BiGaO3 in Cm
functional: r2SCAN
lattice parameter a: 5.256 angstrom
lattice parameter b: 5.232 angstrom
unit-cell parameter c: 4.744 angstrom

FH2ORb in Pnma, (010) slab, film 6.2 angstroms in thickness
functional: HISS
theoretical minimum direct band gap: 7.738 eV

AuBa2Sr in P4/mmm, substitutional La on the Ba site, substituted fraction x = 1/16
functional: HSE06
energy of substitution: 0.15 eV

Ge2PdYZn in I-4m2, substitutional Al on the Ge site, substituted fraction x = 1/10
functional: PBEsol
density of electronic states g(E) within roughly 0.4 eV on either side of the Fermi level: 0.231 states/eV per atom

ILaTl, neutral La vacancy in a sheet, simulation box of 24 atoms
functional: r2SCAN
out-of-plane distance between the outermost atoms: 8.346 angstrom
average outward displacement of the defect's nearest neighbors: -0.059 angstrom
largest displacement of a host atom: 0.178 angstrom

Ca2Ga2O5 in Ima2, substitutional Cd on the Ga site (4-fold site), doped with 25% cadmium
functional: PBEsol
remark: doubtful: the moment doesn't fit the electron count, so bands are partly filled on this k-mesh
net spin magnetic moment per cell: 0.625 Bohr magnetons
maximum site-projected spin moment: 0.133 Bohr magnetons

Ba3O5V in I4/mcm, substitutional K on the Ba site (10-fold site), substituted fraction x = 1/12
functional: r2SCAN+D3(BJ)
energy of substitution: 1.37 eV

HfMoSb in I4/mmm, neutral Mo antisite on the Hf site, 30-atom cell, μ_i = μ_i(pure element)
functional: rSCAN
remark: doubtful: it includes the strain energy of another functional's geometry
defect formation enthalpy ΔH_f: 2.16 eV

GaHf2Sb2Zr4 in Amm2
functional: HISS
volume per atom: 21.5 Å³ per atom

NbNiRh in Amm2, (010) slab, film 3.6 angstroms in thickness
functional: PBEsol
surface energy γ: 2.69 J m-2

AlCo2Hf in Fm-3m, neutral Co antisite on the Al site, 32-atom cell, μ_i = μ_i(pure element)
functional: r2SCAN+rVV10
defect formation enthalpy ΔH_f: 2.02 eV

Al8CoNiPt2Ru4 in I4/mmm
functional: PBEsol
enthalpy of formation: -0.78 eV per atom

AlCHf3 in Cmcm
functional: HSE06
remark: doubtful: it includes the strain energy of another functional's geometry
enthalpy of formation: -0.69 eV per atom

Ag4As3SbSr2 in C222
functional: HSE06
density of electronic states g(E) within roughly 0.4 eV on either side of the Fermi level: 0.197 states/eV per atom

CoO6RuSr2 in C2/m, neutral Ru vacancy, simulation box of 40 atoms
functional: PBEsol
density of electronic states g(E) within roughly 0.4 eV on either side of the Fermi level: 0.628 states/eV per atom
spin polarisation near the Fermi level: -3.99 %
net spin magnetic moment per cell: 12.21 Bohr magnetons

RhCu4Al5, (110) film, about 9 Å thick ({310} on the underlying cubic axes), with Ag for the outermost Cu
functional: HSEsol
density of electronic states g(E) within roughly 0.2 eV on either side of the Fermi level: 0.265 states/eV per atom

Fe5Ni in C2/m, (010) surface, 14.6 Å film
functional: MACE-MPA-0 (machine-learned potential)
remark: not the ground state
surface energy γ: 2.36 J m-2

As2CuU in P4/nmm
functional: r2SCAN
remark: doubtful: it includes the strain energy of another functional's geometry
enthalpy of formation: -0.66 eV per atom

Mo6W in I4/mmm
functional: EAM (force field)
G_VRH: 127.5 GPa
polycrystalline Young's modulus (Hill): 331.4 GPa
elastic tensor component C11: 465.9 GPa
elastic tensor component C12: 181.1 GPa
elastic tensor component C13: 181.3 GPa
elastic tensor component C33: 466.1 GPa

As3Ga5PSb in Imm2, (010) slab, film 6.1 angstroms in thickness
functional: r2SCAN+D3(BJ)
electron affinity χ: 4.76 eV

BaPRuZn, slab cut parallel to the (100) plane, slab thickness of about 8 Å, indexed in the ordered cell, Ru atoms nearest the surface replaced with Os
functional: HSE06
E_vac − E_F: 2.91 eV

I6RbTl2Y in R3
functional: PET-MAD-S 1.6 (machine-learned potential)
volume per atom: 49.1 Å³ per atom

Pb7Se5Te2 in C2/m, neutral Pb vacancy (site 4 of 4), 42-atom cell, μ_i = μ_i(pure element)
functional: PBEsol
defect formation enthalpy ΔH_f: 2.11 eV

Pd2Sn3 in P63/mmc, (0001) slab, film 6.5 angstroms in thickness
functional: HSE06
theoretical electronic band gap: 0.00 eV